[VASP (PBEsol, Makov-Payne)] 3-fold coordinated fluorine atom in a 3.2 nm HfO2 dielectric (1.22 nm SiO2 underlayer, +0.2 V dipole): binding energy = 0.000 eV, log10 of the threshold drift in mV = -0.994, log10 of the gate leakage in A/cm² = -3.77, log10 of the telegraph noise in µV = 2.28